Crystal  Symmetry  Case  measured  Theory  Remark  Formation energy [eV/atom]
ScAgV2O7  C2  -  -  r²SCAN-L  -  -2.5
trigonal KLiAgF6  P-31c, #163  -  -  DFT (PBEsol)  -  -1.8
monoclinic HfTa3C2  C2/m, #12  -  -  PET-MAD-S 1.6 (machine-learned potential)  -  -0.7
orthorhombic TaRh6Au2  Immm, #71  -  -  PET-MAD-S 1.6 (machine-learned potential)  -  -0.2
trigonal Al3PAs2  P-3m1, #164  -  -  PET-OMAD-S (machine-learned potential)  -  -0.3
hexagonal Fe3GeTe2 (iron germanium telluride)  P6_3/mmc, #194  -  -  hybrid DFT (HSE06)  doubtful: it includes the strain energy of another functional's geometry  -0.1
orthorhombic PbZn4S3Se2  Imm2, #44  -  -  WC  doubtful: it includes the strain energy of another functional's geometry  -0.6
orthorhombic SrAuSn2  Cmcm, #63  -  -  DFT (r2SCAN)  -  -0.6
triclinic Cu2CdGeS2Te2  P1, #1  -  -  WC  doubtful: it includes the strain energy of another functional's geometry  -0.2
tetragonal Co7Ir  P4/mmm, #123  -  -  SevenNet-0 (machine-learned potential)  -  0.1
tetragonal RuPtAg2Al4  P4mm, #99  -  -  DFT-LDA  doubtful: it includes the strain energy of another functional's geometry  -0.5
rhombohedral TlSbF6 (thallium(I) hexafluoroantimonate)  R-3m, #166  R-3m symmetry prior to optimization  -  MS2  -  -2.2
orthorhombic CsSr2BiO5  Immm, #71  -  -  DFT (PBEsol)  -  -2.0
LiSc2NbO6  R3  -  -  DFT-LDA  -  -3.4
HfCuGa2  Cmcm  -  -  hybrid DFT (HSE06)  -  -0.4
Gd2CoAl4Si2  I4/mmm  -  -  DFT (r2SCAN)  doubtful: it includes the strain energy of another functional's geometry  -0.6
monoclinic MgHg3TeSe3  Cm, #8  -  -  DFT (PBEsol)  -  -0.4
tetragonal Pb2HfSnO6  P4/mmm, #123  -  -  hybrid DFT (HSE06)  doubtful: it includes the strain energy of another functional's geometry  -2.0
NbO  P-6m2  -  NbO (Pm-3m): formation enthalpy = -98 kcal/mol (298 K)  MACE-MPA-0 (machine-learned potential)  -  -1.6
monoclinic CoSn2Si2  C2/m, #12  -  -  DFT-LDA  doubtful: it includes the strain energy of another functional's geometry  0.0
monoclinic Rb2SnSeTe  P2_1/m, #11  -  -  PET-OMat-S (machine-learned potential)  -  -0.8
rhombohedral PbZrN2  R-3m, #166  -  -  RPA@r²SCAN  -  -0.7
tetragonal BaSrCa2Se8  P422, #89  -  -  hybrid DFT (HSE06)  -  -1.5
tetragonal ordered In0.8Ga0.2Sb  I-4, #82  -  -  DFT (PBEsol)  -  -0.1